[PET-OMAD-S (machine-learned potential)] monoclinic Bi₃AsSeTe₅ in Cm: formation energy = -0.2 eV/atom
[PET-MAD-S 1.6 (machine-learned potential)] ScAlN2 in P4/mmm: formation energy = -1.7 eV/atom